free-standing ZrO2 slab (parent phase: tetragonal P42/nmc, orientation: (101), cation layers: 5), indexed on a 3.6 × 3.6 × 5.2 Å cell, with 1 NH3 taken up on each face per 45 Å² cell by one-shot HSE06 on r2SCAN+rVV10 orbitals and geometries (remark: not checked against measurements; sensitive to the arrangement of H; the k-mesh can miss a band edge) -> two-surface average ionization energy (IE) 6.46 eV, depth of the conduction band minimum below the vacuum level, averaged over both faces 0.93 eV, computed band gap (counting any surface states) 5.54 eV
free-standing Hf0.5Zr0.5O2 slab (parent phase: polar orthorhombic Pca21, orientation: (100), cation layers: 6), polar axis c, Hf and Zr in alternate planes, with 2 H2O taken up on each face per 26 Å² cell by r2SCAN+rVV10 (remark: the same calculation in HSE06 missed its lab check; sensitive to the arrangement of H; the k-mesh can miss a band edge) -> ionization energy from the bulk VBM at the positive polar surface 6.08 eV, ionization energy from the bulk VBM at the negative polar surface 6.00 eV
free-standing HfO2 slab (parent phase: polar orthorhombic Pca21, orientation: (001), cation layers: 6), polar axis c, with 2 HCl taken up on each face per 26 Å² cell, faces named by its polarization as cut by one-shot HSE06 on r2SCAN+rVV10 orbitals and geometries (remark: not checked against measurements; the film left that phase as it relaxed, and what it became depends on the search; sensitive to the arrangement of H; the k-mesh can miss a band edge) -> ionization energy at the positive polar face 8.59 eV, ionisation energy at the polarisation's negative face 8.61 eV, electron affinity of the positive polar surface 3.41 eV, electron affinity χ of the negatively poled surface 3.42 eV, computed band gap (counting any surface states) 5.19 eV
freestanding GaN thin film with (100) surfaces and 4 cation layers derived from the Fm-3m rocksalt structure, bare by one-shot HSE06 on r2SCAN+rVV10 orbitals and geometries (remark: this method missed its lab check; the k-mesh can miss a band edge) -> ionization energy (IE) from the bulk VBM to the mean vacuum level of the two faces 5.25 eV